Computed values

When U$_2$Ni$_3$Al [#194] (+0.8% uniaxial strain along [11-20]) is calculated with r2SCAN, the mean density of states in a window of roughly ±0.4 eV centred on E$_F$ is 1.151 states/eV per atom, the spin polarization P close to the Fermi level is 14.72 % and the maximum atom-resolved spin moment is 1.303 μB.

We ran HSE06 on UIrSi [#62] (+1.5% biaxial strain in the (001) plane) and found that its mean density of states in a window of roughly ±0.4 eV centred on E$_F$ is 0.537 states/eV per atom, its spin polarization P close to the Fermi level is -5.66 % and its maximum atom-resolved spin moment is 1.824 μB.

We ran LDA on Fe2Ni9As [P4/mmm] (at 7.5 GPa) and found that its mean density of states in a window of roughly ±0.4 eV centred on E$_F$ is 0.926 states/eV per atom, its spin polarization P close to the Fermi level is -43.52 % and its maximum atom-resolved spin moment is 2.670 μB.

When Ru$_2$Cu$_7$Al$_3$ [#119] (+1% biaxial strain in the (001) plane) is calculated with PBEsol, the mean density of states in a window of roughly ±0.4 eV centred on E$_F$ is 0.459 states/eV per atom, the spin polarization P close to the Fermi level is -2.41 %, the maximum atom-resolved spin moment is 0.165 μB, the strain energy per atom is 0.569 meV/atom and the half-trace of the in-plane stress tensor (compression negative) is 0.688 GPa.

We ran HSE06 on Hf$_3$GeN$_2$ [#194] and found that its mean density of states in a window of roughly ±0.4 eV centred on E$_F$ is 0.235 states/eV per atom.

We ran rVV10 on W$_2$Re$_2$S$_7$Te [#6] and found that its mean density of states in a window of roughly ±0.4 eV centred on E$_F$ is 0.486 states/eV per atom, its Hill-averaged shear modulus G$_H$ is 28.67 GPa, its VRH Young's modulus is 71.91 GPa and its Poisson's ratio (Voigt–Reuss–Hill average) is 0.254.

We ran r2SCAN on FeAlO$_4$ [#14] (on the lattice of RuAlO4) and found that its mean density of states in a window of roughly ±0.4 eV centred on E$_F$ is 0.182 states/eV per atom, its spin polarization P close to the Fermi level is -21.12 % and its maximum atom-resolved spin moment is 2.483 μB.

When Lu5HfN6 [C2/m] is calculated with HSE06, the mean density of states in a window of roughly ±0.4 eV centred on E$_F$ is 0.097 states/eV per atom.

We ran SCAN+rVV10 on YLu5Ru4Ni2 [I4/mmm] and found that its mean density of states in a window of roughly ±0.4 eV centred on E$_F$ is 0.497 states/eV per atom.

We ran r2SCAN-L on Co$_6$Mg$_3$Al$_2$Si [#71] (at 4.5 GPa) and found that its mean density of states in a window of roughly ±0.4 eV centred on E$_F$ is 0.477 states/eV per atom.

We ran rev-vdW-DF2 on Ti$_3$MoSe$_8$ [#164] and found that its mean density of states in a window of roughly ±0.4 eV centred on E$_F$ is 0.450 states/eV per atom.

When ordered NbSn$_{1.5}$Ge$_{0.5}$ [#43] is calculated with r2SCAN, the mean density of states in a window of roughly ±0.4 eV centred on E$_F$ is 0.488 states/eV per atom.

When Ta4ReTe10 [Cm] is calculated with HISS, the mean density of states in a window of roughly ±0.4 eV centred on E$_F$ is 0.312 states/eV per atom.

We ran HSE06 on MnRuRhGa [#160] and found that its mean density of states in a window of roughly ±0.4 eV centred on E$_F$ is 0.318 states/eV per atom and its maximum atom-resolved spin moment is 4.029 μB.

We ran PBEsol on Ti$_2$IrCo [#166] and found that its mean density of states in a window of roughly ±0.4 eV centred on E$_F$ is 0.802 states/eV per atom, its Hill-averaged shear modulus G$_H$ is 54.59 GPa, its VRH Young's modulus is 150.8 GPa, its elastic stiffness coefficient c$_{11}$ is 311.1 GPa, its elastic stiffness coefficient c$_{12}$ is 174.7 GPa and its elastic stiffness coefficient c$_{13}$ is 152.8 GPa.

When Sr$_4$In$_2$Zn$_6$Sn$_3$Ge$_5$ [#42] (+1.5% biaxial strain in the (001) plane) is calculated with LDA, the mean density of states in a window of roughly ±0.4 eV centred on E$_F$ is 0.239 states/eV per atom.